Simulation summary

r²SCAN+rVV10 gives the reaction HfCp2Cl2 → Hf(C5H5)2Cl* + Cl* (HfCp2Cl2 = dichlorobis(cyclopentadienyl)hafnium) on bare C54-TiSi2(001) (1.57 nm² cell) (remark: the slab has a lower form) a dTS(Hf–Cl) of the bond cleaved in the reaction of 3.29 Å and a lower bound on the saddle-point imaginary frequency of 53 1/cm.
r²SCAN+rVV10 gives the etch step *Hf + *OH + HCl(g) → *Hf-Cl + H2O(g) (HCl turning OH into H2O; once the site has reacted with 1 HCl) on clean amorphous HfO₂ surface (surface unit cell of 1.19 nm²) (remark: one patch of a glass that a learned potential made) a r(Hf-Cl) at the TS, bond formed of 2.75 Å, a r(O-H) at the TS, bond formed of 1.27 Å, a Cl-H separation at the saddle point (bond broken in the reaction) of 1.49 Å, a r‡(O-Hf), shorter of two cleaved bonds of 2.14 Å, a r‡(O-Hf), longer of two cleaved bonds of 2.38 Å and a lower bound on the imaginary frequency of the first-order saddle point of 298 1/cm.
r²SCAN+rVV10 gives the reaction HfCl4 → HfCl3* + Cl* on adsorbate-free (111) surface of CoSi₂ whose outermost trilayer is Si-Co-Si (1.10 nm² surface unit cell) (remark: an unconfirmed saddle) a dTS(Hf–Cl) of the bond cleaved in the reaction of 2.80 Å and a lower bound on the saddle-point imaginary frequency of 35 1/cm.
r²SCAN+rVV10 gives the reaction HfCl4 → HfCl3* + Cl* on bare TiN(100) (1.16 nm² cell) a dTS(Hf–Cl) of the bond cleaved in the reaction of 3.93 Å, a lower bound on the saddle-point imaginary frequency of 75 1/cm and a ΔE_ZPE of the transition state with respect to the isolated reactants of 0.02 eV.
r²SCAN+rVV10 predicts that the etch step (*N)HfF3 + HCl(g) → *NH + HfClF3(g) (HCl breaking the last Hf-N back bond; once the site has reacted with 2 HF; Hf in place of the reacting Si atom; the site also has a dative bond to *NH2) on β-Si₃N₄(0001) surface with 6.0 NH₂ and 6.0 NH groups per nm² (surface unit cell of 1.50 nm²) has a r(Hf-Cl) at the TS, bond formed of 3.00 Å, a r(N-H) at the TS, bond formed of 1.64 Å, a Cl-H separation at the saddle point (bond broken in the reaction) of 1.40 Å, a length of the shortest of 3 scissile Hf-N bonds in the transition-state geometry of 2.30 Å, a length of the longest of 3 scissile Hf-N bonds in the transition-state geometry of 2.35 Å and a lower bound on the imaginary frequency of the first-order saddle point of 162 1/cm.